We ran PBEsol on CaRu₂PAs (I4mm) and found that its E_f is -0.82 eV/atom.
When Y3Pd4 (R-3) is calculated with PBEsol, the V/N is 19.9 Å³ per atom.
When Fe₃Mn₆GeSi₂ (P-3m1) (-2.25% biaxial strain in the (0001) plane, other dimensions held) is calculated with PBEsol, the net magnetic moment μ is 0.54 Bohr magnetons per atom.
When bunsenite (nickel monoxide) (+1.6% biaxial strain in the (110) plane) is calculated with r2SCAN (remark: not the ground state), the net magnetic moment μ is 1.00 Bohr magnetons per atom.
We ran PET-OMAD-S (machine-learned potential) on Pb2SnNb3O9 (P-3m1) (-1.6% biaxial strain in the (0001) plane) and found that its E_strain is 3.052 meV per atom and its average of the two in-plane principal stresses (tension taken as positive) is -2.250 GPa.
When NiAu (P4/mmm) (spins ferromagnetic) is calculated with r²SCAN+rVV10, the largest atomic spin magnetic moment is 0.527 μB.
When B7N4P3 (R3m) (-1.5% biaxial strain in the (0001) plane) is calculated with PBEsol, the a-axis length is 2.799 Å, the c-axis length is 49.64 Å, the density ρ is 3.324 g/cm3, the average nearest-neighbor distance is 1.649 Å, the minimum first-shell distance around P is 1.806 Å and the maximum first-shell bond length around phosphorus is 1.976 Å.
When HgSnS₂ (R3m) is calculated with rev-vdW-DF2 (remark: doubtful), the reciprocal of the direction-averaged inverse hole effective mass is 0.732 m₀.